crystal, space group, case, method, remark, result
monoclinic zirconium(IV) oxide, -, "interstitial F atom paired with Ge on the Zr site, charge 0, spin 1/2, about C1 symmetry, nucleus: O with 3 Zr at 2.04 to 2.11 Å, 4.58 Å from the atom with the most spin", PBEsol on HSE06 geometries, "a lower, rearranged state exists", isotropic ¹⁷O hyperfine constant A_iso -4.33 MHz; ¹⁷O anisotropic hfi parameter (A∥ − a)/2 -4.81 MHz; ¹⁷O quadrupolar coupling constant CQ -0.64 MHz; Voronoi spin population of the atom 0.030 electrons
tetragonal germanium(IV) oxide, -, "Au on the Ge site, charge 0, spin 1/2, about C2h symmetry, nucleus: O with 2 Ge at 1.82 to 1.84 Å and 1 Au at 2.10 Å, 2.1 Å from the atom with the most spin, mean of 2 alike", r2SCAN on HSE06 geometries, in a test radical the isotropic part was over 25% off the all-electron value, isotropic ¹⁷O hyperfine constant A_iso -109 MHz; ¹⁷O anisotropic hfi parameter (A∥ − a)/2 -33.4 MHz
α-Al2O3, R-3c, "La on Al's site next to a vacancy of O, charge +1, spin 1/2, about C1 symmetry, nucleus: O with 4 Al at 1.81 to 1.98 Å, 1.81 Å from the atom with the most spin", PBEsol on HSE06 geometries, -, isotropic ¹⁷O hyperfine constant A_iso -18.6 MHz; ¹⁷O anisotropic hfi parameter (A∥ − a)/2 -3.37 MHz; ¹⁷O quadrupolar coupling constant CQ 2.27 MHz; Voronoi spin population of the atom 0.026 electrons
ordered Hf0.5Zr0.5O2, "Pc, #7", "interstitial H atom paired with Ta on the Hf site, polar orthorhombic phase, Hf and Zr in alternate (001) planes, charge +1, spin 1/2, about C1 symmetry, nucleus: O with 1 Hf at 2.12 Å, 2 Zr at 2.15 to 2.23 Å and 1 Ta at 2.22 Å, 2.22 Å from the atom with the most spin", PBEsol on HSE06 geometries, this charge is never the stable one, isotropic ¹⁷O hyperfine constant A_iso 0.81 MHz; ¹⁷O anisotropic hfi parameter (A∥ − a)/2 -3.48 MHz; ¹⁷O quadrupolar coupling constant CQ 0.84 MHz; Voronoi spin population of the atom 0.038 electrons
cubic Y2O3, Ia-3, "vanadium (V, which isn't a vacancy) on Y's site, charge -1, spin 3/2, on the Y site with 6 O at a mean 2.28 Å, about S6 symmetry, nucleus: O with 3 Y at 2.22 to 2.28 Å and 1 V at 2.27 Å, 2.27 Å from the atom with the most spin, mean of 6 alike", HSE06, -, isotropic ¹⁷O hyperfine constant A_iso 1.23 MHz; ¹⁷O anisotropic hfi parameter (A∥ − a)/2 0.69 MHz; ¹⁷O quadrupolar coupling constant CQ -1.73 MHz; EFG asymmetry parameter η 0.06; Voronoi spin population of the atom 0.033 electrons; atomic s spin population ρs (PAW sphere) -0.001 electrons
HfO2 (hafnium(IV) oxide), "Pca2_1, #29", "O vacancy paired with Y on the Hf site, charge +2, spin 1/2, on the O site with 3 Hf at a mean 2.10 Å, about C1 symmetry, nucleus: O with 3 Hf at 2.03 to 2.18 Å, 4.95 Å from the atom with the most spin", DD-PBE0 on HSE06 geometries, the electron may be partly the host's own, isotropic ¹⁷O hyperfine constant A_iso -3.10 MHz; ¹⁷O anisotropic hfi parameter (A∥ − a)/2 -3.67 MHz; ¹⁷O quadrupolar coupling constant CQ 1.76 MHz; Voronoi spin population of the atom 0.020 electrons
beta-gallium sesquioxide, "C2/m, #12", "Si on the Ga site paired with Li on the Ga site, charge +1, spin 1, on the Ga site with 4 O at a mean 1.84 Å and the Ga site with 4 O at a mean 1.84 Å, about C1 symmetry, nucleus: O with 2 Ga at 1.90 to 2.01 Å and 1 Li at 1.95 Å, 2.95 Å from the atom with the most spin", PBEsol on HSE06 geometries, -, isotropic ¹⁷O hyperfine constant A_iso -15.7 MHz; ¹⁷O anisotropic hfi parameter (A∥ − a)/2 -47.2 MHz; ¹⁷O quadrupolar coupling constant CQ -7.65 MHz; Voronoi spin population of the atom 0.638 electrons
rock-salt magnesium monoxide, -, "O vacancy paired with Sc on the Mg site, charge 0, spin 1/2, about C2v symmetry, nucleus: O with 5 Mg at 2.07 to 2.11 Å and 1 Sc at 2.25 Å, 2.25 Å from the atom with the most spin", HSE06, -, isotropic ¹⁷O hyperfine constant A_iso 0.51 MHz; ¹⁷O anisotropic hfi parameter (A∥ − a)/2 -1.79 MHz; ¹⁷O quadrupolar coupling constant CQ -0.33 MHz; EFG asymmetry parameter η 0.07; Voronoi spin population of the atom 0.019 electrons; p-orbital spin population in the atom's PAW sphere 0.004 electrons